Simulation summary

Calculations on a free-standing (001) film of 6 cation layers cut from polar orthorhombic (Pca21) HfO2 (polar axis c, with 1 × (F⁻ added on the positive face and H⁺ added on the negative face) per 26 Å² cell) with r2SCAN+rVV10 (remark: not checked against measurements; sensitive to the arrangement of H; the k-mesh can miss a band edge) yield an ionisation energy of the positively polarised face of 6.31 eV, an ionisation potential at the negatively polarised face of 6.40 eV, an Eea (positively polarised face) of 2.41 eV, an electron affinity (EA) on the face with negative polarisation charge of 2.50 eV and a theoretical band-gap energy (counting any surface states) of 3.90 eV.

Calculations on an isolated slab with 2 metal-atom layers built from bulk ferroelectric Pca21 Hf0.5Zr0.5O2 in the (111) orientation (polarization along the c axis, alternating Hf/Zr layers, OH⁻ added to the positive side and H⁺ to the negative side, 1 of each per 45 Å² surface cell) with r2SCAN+rVV10 (remark: the same calculation in HSE06 missed its lab check; sensitive to the arrangement of H; the k-mesh can miss a band edge) yield an ionisation potential from the bulk valence band maximum at the positively polarised face of 6.97 eV and a bulk-referenced IP on the negative side of the polarization of 6.57 eV.